DFT results

| Compound | Case | Functional | Remark | Anisotropic hyperfine parameter b for ¹⁰⁵Pd (A∥ = a + 2b) [MHz] |
|---|---|---|---|---|
| cassiterite (SnO2) | palladium dopant on a tin site (Pd(Sn)), charge +1, spin 1/2, about C2v symmetry, nucleus: Pd with 6 O at 1.95 to 2.00 Å, part of the defect, 1.95 Å from the atom with the most spin | r2SCAN on HSE06 geometries | transition-metal guests' couplings missed their lab check; the orbital term is left out, and may be large | 14.9 |
| β-Si3N4 | palladium dopant on a silicon site (Pd(Si)), charge 0, spin 1, about C1 symmetry, nucleus: Pd with 4 N at 1.88 to 2.05 Å, part of the defect and with the most spin | DD-PBE0 on HSE06 geometries | transition-metal guests' couplings missed their lab check; the ground state is unsure; the orbital term is left out, and may be large | 15.7 |